Computed values

Nb2VCrAs4 [P2/m], (11-2) surface; r2SCAN; surface energy σ: 1.25 J m⁻²
CaSn2As2 [R-3m]; r2SCAN+rVV10; calculated band gap: 0.00 eV
NaSrCaF5 [P212121]; r2SCAN; net spin moment: 0.00 μB/atom
Y2AgIn2 [Cm]; r2SCAN; calculated density: 6.70 g cm⁻³; E_compound − E_competing phases: 12 meV atom⁻¹; cohesive energy (E_coh): 3.73 eV per atom; DOS at the Fermi level: 0.48 per eV per atom
CoGaNbS4 [Pm]; r2SCAN+rVV10; site magnetic moment (max.): 2.09 μB; ferromagnetic stabilization energy relative to the lowest competing magnetic order: -145 meV per magnetic atom
Sn2Se3 [Pnma]; r2SCAN+rVV10; V/N: 27.0 Å³/atom
ZrSn2O4 [C2/m]; r2SCAN+rVV10; formation enthalpy: -2.17 eV per atom
Na4Ba2Pb2Te3 [R-3m]; optB86b-vdW; V/N: 35.1 Å³/atom